Relaxed structures from a DFT study of Si2H6 adsorbed on Si-terminated C54-TiSi2(111) precovered with 5.9 I per nm²

They can include metastable forms and reference structures, such as a clean host or a free molecule. Learned potentials proposed many of the starting structures, and made any amorphous part.

A slab (H6I8Si50Ti24), relaxed in rev-vdW-DF2 with the first 30 atoms held:
88
Lattice="11.8869 0 0 -3.2621 11.4608 0 0 0 27.5" pbc="T T F"
Si 0.07 2.651 6
Si 6.014 2.651 6
Si 2.945 6.471 6
Si 8.889 6.471 6
Si -0.123 10.292 6
Si 5.82 10.292 6
Si 3.042 1.896 6.934
Si 8.986 1.896 6.934
Si -0.026 5.716 6.934
Si 5.917 5.716 6.934
Si 2.849 9.536 6.934
Si 8.792 9.536 6.934
Ti 5.072 0.384 7.256
Ti 11.016 0.384 7.256
Ti 2.004 4.204 7.256
Ti 7.947 4.204 7.256
Ti -1.065 8.024 7.256
Ti 4.879 8.024 7.256
Ti -0.968 3.448 8.19
Ti 4.975 3.448 8.19
Ti 1.907 7.269 8.19
Ti 7.85 7.269 8.19
Ti -1.162 11.089 8.19
Ti 4.782 11.089 8.19
Si 1.062 1.936 8.512
Si 7.005 1.936 8.512
Si 3.937 5.757 8.512
Si 9.88 5.757 8.512
Si 0.868 9.577 8.512
Si 6.812 9.577 8.512
Si 3.976 1.23 9.432
Si 9.923 1.212 9.441
Si 0.906 5.037 9.436
Si 6.837 5.04 9.428
Si -2.17 8.847 9.44
Si 3.771 8.855 9.445
Si 2.92 3.463 9.723
Si 8.82 3.476 9.71
Si -0.186 7.286 9.71
Si 5.8 7.283 9.726
Si 2.689 11.123 9.719
Si 8.668 11.089 9.728
Si -0.011 2.719 10.496
Si 2.844 6.549 10.507
Si -0.253 10.317 10.501
Si 5.733 10.348 10.5
Si 5.939 2.672 10.64
Si 8.798 6.468 10.634
Ti 1.98 1.137 11.097
Ti 7.975 1.155 11.088
Ti -1.029 4.98 11.102
Ti 4.84 4.965 11.098
Ti 1.798 8.82 11.102
Ti 7.733 8.773 11.114
Ti 5.026 0.439 12.004
Ti 10.95 0.406 11.972
Ti 1.915 4.235 11.967
Ti 7.844 4.202 11.978
Ti -1.194 7.983 11.976
Ti 4.789 8.06 11.962
Si 3.869 2.666 12.146
Si 9.849 2.692 12.208
Si 0.842 6.535 12.234
Si 6.724 6.47 12.156
Si -2.284 10.303 12.205
Si 3.716 10.342 12.209
Si 0.317 2.44 12.839
Si 6.074 10.094 12.849
Si 0.01 10.244 12.843
Si 3.191 6.256 12.856
Si 5.892 3.107 13.245
Si 8.765 6.834 13.242
I 9.139 3.743 14.582
I 2.975 11.457 14.603
I 0.056 7.604 14.69
I 1.523 3.552 14.848
I 4.288 7.503 14.835
I 7.227 11.292 14.876
H -0.553 11.329 15.314
I 5.341 3.612 15.7
I 8.155 7.331 15.681
Si -0.854 11.096 16.766
H -1.847 9.984 16.861
H 1.786 0.882 17.312
H 1.753 9.354 17.389
H 5.313 0.235 17.965
Si 1.085 10.557 17.971
H 0.714 10.254 19.387

A slab (H6I8Si50Ti24), relaxed in rev-vdW-DF2 with the first 30 atoms held:
88
Lattice="11.8869 0 0 -3.2621 11.4608 0 0 0 27.5" pbc="T T F"
Si 0.07 2.651 6
Si 6.014 2.651 6
Si 2.945 6.471 6
Si 8.889 6.471 6
Si -0.123 10.292 6
Si 5.82 10.292 6
Si 3.042 1.896 6.934
Si 8.986 1.896 6.934
Si -0.026 5.716 6.934
Si 5.917 5.716 6.934
Si 2.849 9.536 6.934
Si 8.792 9.536 6.934
Ti 5.072 0.384 7.256
Ti 11.016 0.384 7.256
Ti 2.004 4.204 7.256
Ti 7.947 4.204 7.256
Ti -1.065 8.024 7.256
Ti 4.879 8.024 7.256
Ti -0.968 3.448 8.19
Ti 4.975 3.448 8.19
Ti 1.907 7.269 8.19
Ti 7.85 7.269 8.19
Ti -1.162 11.089 8.19
Ti 4.782 11.089 8.19
Si 1.062 1.936 8.512
Si 7.005 1.936 8.512
Si 3.937 5.757 8.512
Si 9.88 5.757 8.512
Si 0.868 9.577 8.512
Si 6.812 9.577 8.512
Si 3.957 1.2 9.436
Si 9.935 1.242 9.427
Si 0.866 5.029 9.433
Si 6.859 5.051 9.433
Si 3.787 8.845 9.415
Si -2.172 8.869 9.433
Si 2.882 3.459 9.694
Si 8.858 3.478 9.735
Si -0.187 7.303 9.719
Si 5.795 7.29 9.713
Si 2.688 11.095 9.703
Si 8.667 11.121 9.734
Si 2.833 6.492 10.466
Si 5.787 10.392 10.503
Si -0.032 2.683 10.604
Si 5.961 2.742 10.551
Si 8.789 6.493 10.589
Si -0.194 10.298 10.672
Ti 2.001 1.142 11.097
Ti 7.953 1.163 11.086
Ti 4.86 4.996 11.058
Ti 1.845 8.746 11.053
Ti 7.741 8.785 11.123
Ti -1.073 4.974 11.15
Ti 10.916 0.493 11.986
Ti 1.924 4.164 11.959
Ti 7.8 4.27 11.982
Ti 4.799 8.044 11.968
Ti -1.151 8.055 11.984
Si 3.756 10.319 12.028
Ti 4.978 0.314 12.057
Si 6.754 6.533 12.14
Si -2.274 10.343 12.149
Si 3.944 2.667 12.19
Si 9.765 2.74 12.158
Si 0.829 6.496 12.219
Si 3.148 6.308 12.806
Si 6.333 2.271 12.892
Si 6.048 10.098 12.865
Si 8.914 6.655 13.149
Si -0.012 2.956 13.175
H 2.547 10.728 13.304
Si -0.301 10.787 13.288
I 3.052 3.564 14.605
I 0.178 7.652 14.564
H 7.373 -0.001 14.815
I 7.23 3.753 14.798
I 7.193 11.304 14.822
I 4.423 7.445 14.85
Si 2.609 11.432 14.897
H 2.27 10.036 15.339
I -0.639 3.531 15.603
I 8.402 7.137 15.641
I -0.981 11.204 15.726
H 4.528 2.399 16.82
Si 5.424 1.216 16.874
H 6.776 1.66 17.345
H 4.888 0.216 17.844

A slab (H6I8Si50Ti24), relaxed in rev-vdW-DF2 with the first 30 atoms held:
88
Lattice="11.8869 0 0 -3.2621 11.4608 0 0 0 27.5" pbc="T T F"
Si 0.07 2.651 6
Si 6.014 2.651 6
Si 2.945 6.471 6
Si 8.889 6.471 6
Si -0.123 10.292 6
Si 5.82 10.292 6
Si 3.042 1.896 6.934
Si 8.986 1.896 6.934
Si -0.026 5.716 6.934
Si 5.917 5.716 6.934
Si 2.849 9.536 6.934
Si 8.792 9.536 6.934
Ti 5.072 0.384 7.256
Ti 11.016 0.384 7.256
Ti 2.004 4.204 7.256
Ti 7.947 4.204 7.256
Ti -1.065 8.024 7.256
Ti 4.879 8.024 7.256
Ti -0.968 3.448 8.19
Ti 4.975 3.448 8.19
Ti 1.907 7.269 8.19
Ti 7.85 7.269 8.19
Ti -1.162 11.089 8.19
Ti 4.782 11.089 8.19
Si 1.062 1.936 8.512
Si 7.005 1.936 8.512
Si 3.937 5.757 8.512
Si 9.88 5.757 8.512
Si 0.868 9.577 8.512
Si 6.812 9.577 8.512
Si 3.966 1.206 9.44
Si 9.906 1.214 9.445
Si 0.911 5.031 9.443
Si 6.85 5.048 9.432
Si -2.174 8.861 9.427
Si 3.784 8.856 9.437
Si 2.919 3.449 9.731
Si 8.826 3.482 9.722
Si -0.192 7.297 9.707
Si 5.797 7.282 9.723
Si 2.688 11.104 9.711
Si 8.675 11.103 9.725
Si -0.025 2.706 10.497
Si 5.88 2.671 10.496
Si 2.866 6.537 10.497
Si 5.721 10.369 10.507
Si 8.812 6.492 10.636
Si -0.212 10.291 10.641
Ti 1.978 1.136 11.109
Ti 7.936 1.179 11.104
Ti -1.042 4.977 11.09
Ti 4.858 4.955 11.101
Ti 1.849 8.8 11.099
Ti 7.719 8.785 11.098
Ti 4.943 0.345 11.974
Ti 10.921 0.42 11.959
Ti 1.932 4.231 11.972
Ti 7.9 4.261 12.008
Ti -1.165 8.024 11.972
Ti 4.793 8.05 11.966
Si 3.838 2.66 12.213
Si 9.846 2.704 12.226
Si 0.839 6.517 12.197
Si 6.748 6.49 12.15
Si -2.286 10.293 12.157
Si 3.714 10.348 12.245
Si 0.317 2.451 12.842
Si 6.133 2.616 12.833
Si 3.193 6.261 12.842
Si 6.069 10.07 12.854
Si 8.784 6.914 13.239
Si -0.257 10.695 13.25
I 9.05 3.772 14.634
I 0.163 7.621 14.569
I 2.938 11.37 14.675
I 7.177 11.315 14.831
I 1.392 3.692 14.866
I 4.428 7.342 14.858
H 5.009 3.357 15.335
I 8.266 7.464 15.687
I -0.835 11.246 15.688
Si 5.431 3.598 16.755
H 6.365 4.763 16.776
H 6.157 2.386 17.243
H 2.826 5.229 17.622
H 2.638 2.865 18.138
Si 3.572 4.03 18.117
H 4.028 4.305 19.513

A slab (H6I8Si50Ti24), relaxed in rev-vdW-DF2 with the first 30 atoms held:
88
Lattice="11.8869 0 0 -3.2621 11.4608 0 0 0 27.5" pbc="T T F"
Si 0.07 2.651 6
Si 6.014 2.651 6
Si 2.945 6.471 6
Si 8.889 6.471 6
Si -0.123 10.292 6
Si 5.82 10.292 6
Si 3.042 1.896 6.934
Si 8.986 1.896 6.934
Si -0.026 5.716 6.934
Si 5.917 5.716 6.934
Si 2.849 9.536 6.934
Si 8.792 9.536 6.934
Ti 5.072 0.384 7.256
Ti 11.016 0.384 7.256
Ti 2.004 4.204 7.256
Ti 7.947 4.204 7.256
Ti -1.065 8.024 7.256
Ti 4.879 8.024 7.256
Ti -0.968 3.448 8.19
Ti 4.975 3.448 8.19
Ti 1.907 7.269 8.19
Ti 7.85 7.269 8.19
Ti -1.162 11.089 8.19
Ti 4.782 11.089 8.19
Si 1.062 1.936 8.512
Si 7.005 1.936 8.512
Si 3.937 5.757 8.512
Si 9.88 5.757 8.512
Si 0.868 9.577 8.512
Si 6.812 9.577 8.512
Si 3.965 1.214 9.445
Si 9.911 1.207 9.44
Si 6.854 5.033 9.441
Si 0.908 5.05 9.432
Si -2.163 8.857 9.436
Si 3.768 8.86 9.428
Si 8.862 3.449 9.728
Si 2.883 3.482 9.72
Si -0.148 7.284 9.723
Si 5.751 7.296 9.71
Si 2.732 11.103 9.726
Si 8.633 11.106 9.71
Si -0.06 2.677 10.501
Si 5.927 2.707 10.5
Si 8.808 6.539 10.496
Si -0.224 10.37 10.508
Si 2.871 6.492 10.64
Si 5.729 10.288 10.634
Ti 7.926 1.132 11.114
Ti 1.992 1.18 11.101
Ti -1.089 4.957 11.097
Ti 4.906 4.975 11.088
Ti 1.772 8.785 11.097
Ti 7.789 8.8 11.102
Ti 10.887 0.342 11.976
Ti 4.982 0.419 11.962
Ti 7.881 4.225 11.972
Ti 1.957 4.259 12.004
Ti 4.775 8.021 11.978
Ti -1.154 8.055 11.967
Si 0.8 6.486 12.146
Si 3.909 2.701 12.208
Si 9.797 2.662 12.205
Si 6.78 6.512 12.208
Si 3.655 10.29 12.155
Si -2.225 10.355 12.234
Si 6.268 2.452 12.849
Si 0.204 2.602 12.843
Si 9.136 6.259 12.839
Si 0.123 10.075 12.857
Si 2.825 6.925 13.245
Si 5.696 10.654 13.242
I 3.169 3.814 14.603
I 6.071 7.562 14.582
I -3.012 11.424 14.69
I -1.546 7.372 14.848
I 1.221 11.322 14.835
I 7.42 3.65 14.876
H -0.363 3.695 15.313
I 2.273 7.429 15.699
I 5.088 11.15 15.681
Si -0.664 3.463 16.765
H 10.227 2.354 16.862
H -1.282 4.711 17.312
H 1.939 1.713 17.386
Si 1.274 2.917 17.97
H 2.243 4.054 17.965
H 0.902 2.614 19.385

A slab (H6I8Si50Ti24), relaxed in rev-vdW-DF2 with the first 30 atoms held:
88
Lattice="11.8869 0 0 -3.2621 11.4608 0 0 0 27.5" pbc="T T F"
Si 0.07 2.651 6
Si 6.014 2.651 6
Si 2.945 6.471 6
Si 8.889 6.471 6
Si -0.123 10.292 6
Si 5.82 10.292 6
Si 3.042 1.896 6.934
Si 8.986 1.896 6.934
Si -0.026 5.716 6.934
Si 5.917 5.716 6.934
Si 2.849 9.536 6.934
Si 8.792 9.536 6.934
Ti 5.072 0.384 7.256
Ti 11.016 0.384 7.256
Ti 2.004 4.204 7.256
Ti 7.947 4.204 7.256
Ti -1.065 8.024 7.256
Ti 4.879 8.024 7.256
Ti -0.968 3.448 8.19
Ti 4.975 3.448 8.19
Ti 1.907 7.269 8.19
Ti 7.85 7.269 8.19
Ti -1.162 11.089 8.19
Ti 4.782 11.089 8.19
Si 1.062 1.936 8.512
Si 7.005 1.936 8.512
Si 3.937 5.757 8.512
Si 9.88 5.757 8.512
Si 0.868 9.577 8.512
Si 6.812 9.577 8.512
Si 3.967 1.207 9.44
Si 9.908 1.214 9.445
Si 0.911 5.033 9.441
Si 6.851 5.05 9.432
Si -2.175 8.86 9.428
Si 3.781 8.857 9.436
Si 2.918 3.449 9.728
Si 8.826 3.483 9.719
Si -0.192 7.296 9.71
Si 5.795 7.284 9.723
Si 2.689 11.106 9.71
Si 8.675 11.103 9.726
Si -0.017 2.707 10.5
Si 5.884 2.677 10.502
Si 2.864 6.539 10.496
Si 5.719 10.369 10.508
Si 8.814 6.492 10.64
Si -0.214 10.289 10.634
Ti 1.983 1.132 11.113
Ti 7.936 1.18 11.101
Ti -1.037 4.975 11.088
Ti 4.855 4.957 11.097
Ti 1.846 8.8 11.102
Ti 7.715 8.785 11.098
Ti 4.944 0.342 11.976
Ti 10.926 0.419 11.962
Ti 1.938 4.226 11.972
Ti 7.901 4.259 12.004
Ti -1.168 8.021 11.978
Ti 4.79 8.055 11.967
Si 6.744 6.486 12.146
Si 3.854 2.662 12.205
Si 9.853 2.701 12.208
Si 0.837 6.512 12.208
Si -2.288 10.29 12.156
Si 3.718 10.355 12.233
Si 0.325 2.453 12.849
Si 6.148 2.603 12.844
Si 3.192 6.26 12.839
Si 6.066 10.076 12.856
Si 8.768 6.927 13.246
Si -0.247 10.655 13.243
I 9.115 3.816 14.602
I 0.127 7.563 14.582
I 2.931 11.424 14.689
I 4.397 7.371 14.849
I 7.164 11.322 14.835
I 1.478 3.651 14.876
H 5.602 3.703 15.32
I 8.216 7.429 15.7
I -0.855 11.152 15.682
Si 5.302 3.461 16.77
H 4.29 2.366 16.858
H 4.706 4.713 17.331
H 7.886 1.669 17.361
Si 7.236 2.873 17.963
H 8.218 3.998 17.972
H 6.863 2.555 19.375

A slab (H6I8Si50Ti24), relaxed in rev-vdW-DF2 with the first 30 atoms held:
88
Lattice="11.8869 0 0 -3.2621 11.4608 0 0 0 27.5" pbc="T T F"
Si 0.07 2.651 6
Si 6.014 2.651 6
Si 2.945 6.471 6
Si 8.889 6.471 6
Si -0.123 10.292 6
Si 5.82 10.292 6
Si 3.042 1.896 6.934
Si 8.986 1.896 6.934
Si -0.026 5.716 6.934
Si 5.917 5.716 6.934
Si 2.849 9.536 6.934
Si 8.792 9.536 6.934
Ti 5.072 0.384 7.256
Ti 11.016 0.384 7.256
Ti 2.004 4.204 7.256
Ti 7.947 4.204 7.256
Ti -1.065 8.024 7.256
Ti 4.879 8.024 7.256
Ti -0.968 3.448 8.19
Ti 4.975 3.448 8.19
Ti 1.907 7.269 8.19
Ti 7.85 7.269 8.19
Ti -1.162 11.089 8.19
Ti 4.782 11.089 8.19
Si 1.062 1.936 8.512
Si 7.005 1.936 8.512
Si 3.937 5.757 8.512
Si 9.88 5.757 8.512
Si 0.868 9.577 8.512
Si 6.812 9.577 8.512
Si 3.971 1.215 9.431
Si 9.943 1.222 9.445
Si 0.92 5.022 9.444
Si 6.846 5.035 9.431
Si -2.162 8.857 9.431
Si 3.787 8.855 9.441
Si 2.932 3.45 9.694
Si 8.821 3.471 9.719
Si -0.186 7.286 9.708
Si 5.795 7.275 9.728
Si 2.689 11.12 9.699
Si 8.679 11.1 9.716
Si -0.024 2.677 10.52
Si 2.87 6.543 10.541
Si 5.766 10.378 10.517
Si 5.927 2.657 10.645
Si 8.81 6.47 10.626
Si -0.211 10.307 10.636
Ti 1.98 1.141 11.088
Ti 7.978 1.167 11.07
Ti -1.028 4.975 11.114
Ti 4.858 4.96 11.083
Ti 1.831 8.812 11.082
Ti 7.743 8.772 11.099
Ti 10.928 0.413 11.939
Ti 1.897 4.217 11.854
Ti 4.975 0.383 11.957
Ti 7.829 4.192 11.99
Ti -1.155 8.021 11.973
Ti 4.778 8.03 11.987
Si 6.738 6.475 12.147
Si 3.847 2.661 12.16
Si 0.87 6.515 12.218
Si -2.262 10.306 12.165
Si 3.743 10.339 12.172
Si 9.816 2.679 12.256
Si 0.312 2.561 12.877
Si 3.234 6.125 12.884
Si 6.127 10.016 12.856
Si 8.794 6.847 13.215
Si -0.223 10.749 13.236
Si 5.855 3.136 13.253
I 6.372 0.086 14.511
I 9.048 3.689 14.619
I 0.122 7.585 14.585
I 4.267 7.54 14.816
I 7.235 11.289 14.815
I -0.781 11.424 15.638
I 5.158 3.638 15.665
I 8.21 7.353 15.658
H 1.013 3.393 16.523
Si 0.528 3.333 17.939
H -0.215 2.049 18.125
H -0.425 4.464 18.157
H 3.113 4.716 19.17
H 3.237 2.296 19.266
Si 2.331 3.471 19.434
H 1.841 3.505 20.843

A slab (I8Si48Ti24), relaxed in rev-vdW-DF2 with the first 30 atoms held:
80
Lattice="11.8869 0 0 -3.2621 11.4608 0 0 0 27.5" pbc="T T F"
Si 0.07 2.651 6
Si 6.014 2.651 6
Si 2.945 6.471 6
Si 8.889 6.471 6
Si -0.123 10.292 6
Si 5.82 10.292 6
Si 3.042 1.896 6.934
Si 8.986 1.896 6.934
Si -0.026 5.716 6.934
Si 5.917 5.716 6.934
Si 2.849 9.536 6.934
Si 8.792 9.536 6.934
Ti 5.072 0.384 7.256
Ti 11.016 0.384 7.256
Ti 2.004 4.204 7.256
Ti 7.947 4.204 7.256
Ti -1.065 8.024 7.256
Ti 4.879 8.024 7.256
Ti -0.968 3.448 8.19
Ti 4.975 3.448 8.19
Ti 1.907 7.269 8.19
Ti 7.85 7.269 8.19
Ti -1.162 11.089 8.19
Ti 4.782 11.089 8.19
Si 1.062 1.936 8.512
Si 7.005 1.936 8.512
Si 3.937 5.757 8.512
Si 9.88 5.757 8.512
Si 0.868 9.577 8.512
Si 6.812 9.577 8.512
Si 3.976 1.23 9.431
Si 9.922 1.21 9.441
Si 0.907 5.037 9.436
Si 6.838 5.04 9.427
Si -2.168 8.848 9.442
Si 3.769 8.855 9.444
Si 2.92 3.463 9.722
Si 8.821 3.475 9.709
Si -0.184 7.286 9.711
Si 5.8 7.282 9.726
Si 2.69 11.124 9.724
Si 8.666 11.089 9.725
Si -0.013 2.718 10.494
Si 2.845 6.549 10.507
Si -0.249 10.322 10.505
Si 5.724 10.34 10.497
Si 5.94 2.67 10.639
Si 8.798 6.47 10.634
Ti 1.979 1.139 11.094
Ti 7.975 1.153 11.092
Ti -1.028 4.98 11.102
Ti 4.842 4.964 11.097
Ti 1.8 8.82 11.105
Ti 7.731 8.774 11.112
Ti 5.021 0.438 12.01
Ti 10.954 0.409 11.968
Ti 1.918 4.234 11.966
Ti 7.847 4.202 11.975
Ti -1.196 7.979 11.973
Ti 4.79 8.063 11.961
Si 3.873 2.669 12.144
Si 9.849 2.691 12.206
Si 0.843 6.532 12.238
Si 6.724 6.47 12.155
Si -2.283 10.302 12.199
Si 3.711 10.345 12.226
Si 0.317 2.444 12.837
Si 6.07 10.108 12.846
Si 0.008 10.231 12.849
Si 3.194 6.255 12.855
Si 5.9 3.103 13.243
Si 8.762 6.841 13.242
I 9.151 3.751 14.578
I 2.952 11.446 14.624
I 0.058 7.6 14.685
I 4.301 7.502 14.83
I 1.543 3.526 14.852
I 7.239 11.293 14.871
I 5.366 3.64 15.69
I 8.167 7.344 15.682
